First-principles data

We ran r²SCAN on orthorhombic Re-Mn-Ru compound ReMnRu in Amm2, No. 38 and found that its total magnetic moment per atom is 0.00 μB/atom. When ZrO(CN2) in Imm2 is calculated with rev-vdW-DF2, the total magnetic moment per atom is 0.00 μB/atom. We ran r²SCAN on ZnVF4 in I41md and found that its total magnetic moment per atom is 0.00 μB/atom. We ran HSEsol on tetragonal LiAgGa2S4 (lithium silver gallium sulfide) in I-4, No. 82 and found that its total magnetic moment per atom is 0.00 μB/atom. We ran r2SCAN+U on triclinic Ni3SbO6 in P1, No. 1 and found that its total magnetic moment per atom is 0.00 μB/atom. When tetragonal Sr3FeRuO7 (strontium iron ruthenium oxide) in I4mm, No. 107 is calculated with r²SCAN, the total magnetic moment per atom is 0.00 μB/atom. We ran r2SCAN+rVV10 on HgAu2SeS in Cm and found that its total magnetic moment per atom is 0.00 μB/atom. When K2NiO3 in C2/c is calculated with r²SCAN, the total magnetic moment per atom is 0.00 μB/atom. We ran PBE on monoclinic Ca2Ru3B5 (calcium ruthenium boride) in C2, No. 5 and found that its total magnetic moment per atom is 0.00 μB/atom. When K2BeF4 in I-4 is calculated with HSE06, the total magnetic moment per atom is 0.00 μB/atom. We ran r2SCAN+rVV10 on orthorhombic Mg(O2)2 in Pna21, No. 33 and found that its total magnetic moment per atom is 0.00 μB/atom. When CaSnBr4 in C2/m is calculated with r2SCAN+rVV10, the total magnetic moment per atom is 0.00 μB/atom. We ran r2SCAN+rVV10 on tetragonal CdMnGa4S8 (cadmium manganese gallium sulfide) in P-4, No. 81 and found that its total magnetic moment per atom is 0.00 μB/atom. We ran r²SCAN on monoclinic CuNi2Cl7 (copper nickel chloride) in P2/c, No. 13 and found that its total magnetic moment per atom is 0.20 μB/atom. We ran PBE on monoclinic Tl2WO4 (thallium tungsten oxide) in C2/m, No. 12 and found that its total magnetic moment per atom is 0.00 μB/atom. We ran HSEsol on RbSr3Sn3Cl13 in R3 and found that its total magnetic moment per atom is 0.00 μB/atom. When triclinic LiNbI2Br4 in P1, No. 1 is calculated with HSEsol, the total magnetic moment per atom is 0.00 μB/atom. We ran r²SCAN on RbLuAlF7 in Cmcm and found that its total magnetic moment per atom is 0.00 μB/atom. We ran rev-vdW-DF2 on rhombohedral TlSbTe2 in R-3m, No. 166 and found that its total magnetic moment per atom is 0.00 μB/atom. We ran r²SCAN on orthorhombic K-Ba-Mn-Bi compound KBa2Mn2Bi5 in Ama2, No. 40 and found that its total magnetic moment per atom is 0.00 μB/atom. When tetragonal GaSCl in P-421m, No. 113 is calculated with PBE, the total magnetic moment per atom is 0.00 μB/atom. We ran HSEsol on monoclinic Cu2BH3S4 in Cm, No. 8 and found that its total magnetic moment per atom is 0.00 μB/atom. When tetragonal Mn-Fe-Co compound Mn4FeCo2 in P4/nmm, No. 129 is calculated with r²SCAN, the total magnetic moment per atom is 0.00 μB/atom. We ran r²SCAN on orthorhombic Eu2BS3Br in Ama2, No. 40 and found that its total magnetic moment per atom is 2.00 μB/atom.